We ran HSE on YCrTeO6 [P-31c, No. 163] and found that its calculated band gap is 4.5 eV.
We ran HSE on BaSiSe3 [P21/c, No. 14] and found that its calculated band gap is 3.2 eV.
We ran HSE on YICl2 [C2/m, No. 12] and found that its calculated band gap is 4.4 eV.
When NbO2 [P21/c, No. 14] is calculated with GW (G₀W₀@r²SCAN), the calculated band gap is 0.9 eV. Experiment gives NbO2 (I41/a) a band gap of 0.88 eV.
We ran HSE on Heusler Ru2TaAl [Fm-3m, No. 225] and found that its calculated band gap is 0.4 eV.
When ordered Zr0.75Ti0.25Fe2 [R3m, No. 160] is calculated with HSE, the calculated band gap is 0.0 eV.
When NaBaIF2 [P4mm, No. 99] is calculated with r²SCAN+rVV10, the calculated band gap is 4.9 eV.
When Rb3Ca2NpO6 [C2/m, No. 12] is calculated with r²SCAN, the calculated band gap is 1.1 eV.
When Y4AuC2Bi [P-6m2, No. 187] is calculated with HSE, the calculated band gap is 0.0 eV.
When In2CrTiF8 [P-1] is calculated with HSE, the calculated band gap is 2.5 eV.
When CaGa2Al6 [P4/mmm, No. 123] is calculated with r²SCAN, the calculated band gap is 0.0 eV.
When CsUNbO6 [P21/c, No. 14] is calculated with HSE, the calculated band gap is 4.3 eV.
We ran r²SCAN on Li4TmY3Se8 [R-3m, No. 166] (remark: 4f levels left out) and found that its calculated band gap is 2.0 eV.
We ran r²SCAN+rVV10 on RbNaIrCl6 [P312, No. 149] and found that its calculated band gap is 0.3 eV.
When Cs3RbMo2O8 [P-3m1, No. 164] is calculated with r²SCAN, the calculated band gap is 5.0 eV.
We ran HSE on LiPuBr3 [P21/m, No. 11] and found that its calculated band gap is 1.2 eV.